Crystal  System  Theory  Remark  ΔE_ZPE of activation [eV]  Zero-point energy correction to the reaction energy to the separated products [eV]
H/Si(110)  reaction H* + H* → H2(g) (recombinative desorption) at two bonded surface atoms (Si-H and Ge-H), cell cross-section 1.25 nm² parallel to the surface  r2SCAN+rVV10  other bonds change too; the surface rearranged as it relaxed  -0.10  -0.16